CHCHO* → HCO* + CH* on Rh(100) by optB88-vdW//rev-vdW-DF2 (remark: not checked against measurements) => energy of reaction with all species adsorbed separately -0.58 eV
amorphous-phase La$_2$Si$_2$O$_7$, one triplet O2 molecule, most stable site in a single supercell, center 1.63 Å from the nearest unperturbed host atom, shortest guest–host distance d(O–O) = 2.64 Å by PBE0-D3(BJ) on r2SCAN+rVV10 geometries (remark: not checked against measurements; a learned potential made the glass; bonds of the glass change; the search can miss sites where the gas takes an electron or reacts) => insertion energy (from the gas phase, negative when bound) 0.65 eV